First-principles data

rev-vdW-DF2 + harmonic transition-state theory run on F diffusion in θ-CuAl2 toward the Al-terminated (001) surface, subsurface (up to 2.15 Å deep) → surface, most stable site of each, for the weakest-bound F at 9.6 atoms/nm² (7/cell), others still adsorbed (remark: not checked against measurements; the layer reconstructs the surface, and other reconstructions may be lower; a whole plane shifted sideways, so it may depend on the slab's size; metastable, as a structure with a displaced host atom lies lower; the saddle leads to a state with a displaced host atom) finished: log10 k (k in s⁻¹) at 200 °C = 9.0, log10 k (k in s⁻¹) at 300 °C = 9.7, log10 k (k in s⁻¹) at 400 °C = 10.1
ωB97M-V/C-PCM//B3LYP-D4 run on Zr-N bond-breaking reaction in wet etching of an oxidized zirconium nitride surface (modeled as the cluster Zr(OH)3-NHZr(OH)3) by aqueous HCl, 3 more waters included explicitly, 1 mol dm⁻³ etchant with its components already associated, metal first takes up the new ligand (remark: this method missed its lab check; includes the metal's uptake of water; the metal may hold too few waters; forms with a further bridge, which can be much lower, were left out) finished: ΔG‡(TS2) with respect to the separated reactants for Zr–N bond scission at 25 °C = -200.4 kJ mol⁻¹
r2SCAN ΔSCF run on amorphous oxide of Ga and Zn in the atomic ratio 1:5, Zn atom (with a share of the trapped electrons; neighbours O at 2.02, 2.05 and 2.19 Å; nearest metal Zn at 2.45 Å; 3.25 Å from the defect) at an O vacancy holding one H (charge -1; as H on metal; the missing O was bonded to 2 Ga and 1 Zn; nearest metals Ga at 1.6 Å, Zn at 2.0 Å, Ga at 2.9 Å, Zn at 3.0 Å and Zn at 3.3 Å) (remark: not checked against measurements; a learned potential made the glass; metals trap two of the electrons, and in HSE06 such forms are almost never as stable as charge +1; without the cell's charged background, about 0.2 eV higher per unit of positive charge) finished: Zn 2p chemical shift in binding energy, referenced to the average of all Zn sites in the defect-free film = -0.02 eV
RPBE on rescaled r2SCAN geometries run on MoSi2 [I4/mmm], free-standing 1.13 nm thick (110) film, 5 atomic layers, with 5.6 Cl atoms/nm² adsorbed in an ordered layer on the top face finished: density of states at the Fermi energy per conductor atom = 0.428 states/(eV atom)
HSE06 ΔSCF on r2SCAN geometries run on AlN, pair made of Mg at the Al position and Ga at the Al position, charge -1, atom: Ga with 4 N at 1.91 to 1.96 Å, part of the defect (remark: such values missed their lab check, which had only other elements) finished: Ga 2p core-level shift with respect to Ga_Al in the 0 charge state = -0.59 eV
ωB97M-V/C-PCM//B3LYP-D4 run on hydrolytic Ge–N bond scission by H2O in aqueous solution (oxidised germanium nitride surface modelled as a GeF3-NHGe(OH)3 cluster), in neat water with 3 additional explicit waters, associative route (remark: this method missed its lab check; no saddle was found, so a constrained structure stands in for it) finished: G(TS1) − G(separated reactants) for Ge–O formation at 25 °C = 16.3 kJ mol⁻¹
r2SCAN+rVV10 run on bulk InF3 [R-3c], etch reaction InF3(s) + 3 H2O(g) → In(OH)3(g) + 3 HF(g) finished: overall ΔE per removed atom = 4.56 eV
r2SCAN meta-GGA run on NaCl-type Al0.75Sc0.25N with 8.33% Zn and 8.33% Hf substitution on the cation sublattice, fully relaxed, single Al28Sc12Hf4Zn4N48 SQS (remark: the same calculation in r2SCAN+rVV10 missed its lab check) finished: ΔE vs. wurtzite (B4) = 148.4 meV per formula unit
optB88-vdW//rev-vdW-DF2 run on CH3C(CH)CH3 adsorbed on Al/Ru-terminated RuAl(110) (remark: the same calculation in rev-vdW-DF2 missed its lab check) finished: formation energy with CH4(g) and H2(g) as reference states = 2.57 eV
r2SCAN+rVV10//rev-vdW-DF2 run on adlayer of AlCl on the Al termination of NiAl(100), surface cell area 1.0 nm² (remark: not checked against measurements) finished: E_ads per adsorbate at 1.0 nm⁻² (average, negative = bound) = -3.07 eV, E_ads per adsorbate at 3.0 nm⁻² (average, negative = bound) = -2.97 eV, E_ads per adsorbate at 4.0 nm⁻² (average, negative = bound) = -2.94 eV, E_ads per adsorbate at 5.0 nm⁻² (average, negative = bound) = -2.85 eV, E_ads per adsorbate at 6.0 nm⁻² (average, negative = bound) = -2.82 eV, E_ads per adsorbate at 7.0 nm⁻² (average, negative = bound) = -2.76 eV
optB88-vdW//rev-vdW-DF2 run on HCOOH on Ru(10-15) + 1.2 chd/nm² precoverage, 1.69 nm² cell, chd: 1,3-cyclohexadiene (remark: the same calculation in rev-vdW-DF2 missed its lab check on clean surfaces; an adsorbed state may be short-lived; the clean surface's cell may differ in width) finished: adsorption energy relative to that on the clean surface (positive = destabilized) = 0.14 eV
r2SCAN on HSE06 geometries run on monoclinic HfO2, pair made of Si at the Hf position and F at the O position, charge 0, spin 1/2, on the O site with 3 Hf at a mean 2.08 Å, about C1 symmetry, nucleus: F with 2 Hf at 2.07 to 2.19 Å, part of the defect, 2.54 Å from the atom with the most spin finished: spin density integrated over the atom's Voronoi cell = 0.046 electrons
r2SCAN meta-GGA run on complex of one oxygen vacancy and 2 hydrogen atoms near the interface of Al2O3 on GaN(0001), a-Al2O3/GaN(0001) Ga-face, interface 1, 2.7 Å into the a-Al2O3 (remark: one site in one model; the passivant doesn't stay bonded at the defect; includes a wider rearrangement of the stack; the same calculation in HSE06 missed its lab check) finished: (+4/+2) charge transition level above the VBM of GaN = 0.72 eV
r2SCAN+rVV10 run on clean GaSb(110) surface, reaction Te (adatom) + Sb (top layer) → Te (top layer) + Sb (adatom) (incorporation of an adatom), 1.58 nm² surface cell finished: Bader charge of the Te adatom = -0.41 e, Bader charge of the Te atom in the top layer = -0.55 e
HSE06 hybrid DFT run on oxygen interstitial near the heterointerface of an amorphous HfO2 film on amorphous InGaZn4O7, d = 0.5 Å from interface 1 into a-InGaZn4O7, bonding: 2 O (q = +2), 2 Hf + 1 Zn (q = -2) (remark: one site in one model; a metastable level; includes a wider rearrangement of the stack; the defect moves or rebonds away from this site; this method missed its lab check; includes rebonding) finished: ε_vert(-1→-2) − E_VBM(a-InGaZn4O7) = 3.25 eV, relaxation energy after the vertical transition from charge -1 to -2 = 1.55 eV, ε_vert(-2→-1) − E_VBM(a-InGaZn4O7) = 0.46 eV, relaxation energy after the vertical transition from charge -2 to -1 = 1.25 eV, ΔQ (-1/-2) = 7.2 amu^½ Å
DFT (PBEsol) run on isolated Cu atom on 2×1-reconstructed Ge(100) with each dimer atom capped by one H (remark: the same calculation in r2SCAN+rVV10 missed its lab check on barriers; the adatom is metastable, as it's lower once it enters or rearranges the surface; it may sink or react before it hops) finished: hopping diffusion barrier E_hop along the lowest-barrier direction = 0.250 eV, second-lowest directional hopping barrier for surface diffusion = 0.553 eV